DFT results

rhombohedral TaNbC₂ (space group R-3m), +2.25% uniaxial strain along [0001] by PBE => density of states within about 0.2 eV of the Fermi level 0.340 states/eV per atom, mean Fermi velocity 7.504 10⁵ m/s, energy relative to the unstrained cell 7.812 meV/atom, uniaxial stress, positive in tension 10.02 GPa
TaGe (space group F-43m) by PBE => density of states within about 0.2 eV of the Fermi level 0.857 states/eV per atom, mean Fermi velocity 3.645 10⁵ m/s, elastic constant C11 97.75 GPa, elastic constant C12 84.59 GPa, elastic constant C44 -11.59 GPa